Calculated properties

According to transition-state theory on r²SCAN+rVV10 (no better than guessing on published processes), the initial uptake of bis(cyclopentadienyl)dihydridomolybdenum after the inhibitor acetylacetone (enol) (100 Pa; a full layer wherever it stays) on bare Mo(110) versus amorphous Si3N4 with 4.3 NH2 and 4.3 NH per nm² (precursor at 10 Pa) (remark: this method missed its lab check on sticking probabilities; first steps on ideal surfaces, not a film's selectivity; one patch of a glass that a learned potential made; the slab has a lower form; this approach missed its lab check on selectivity; uptake on Mo(110) may be too high) has a log10 of the uptake rate on Mo(110) over that on Si3N4 (150 °C) of -19.3, a log10 of the uptake rate on Mo(110) over that on Si3N4 (250 °C) of -15.6 and a log10 of the uptake rate on Mo(110) over that on Si3N4 (350 °C) of -13.0.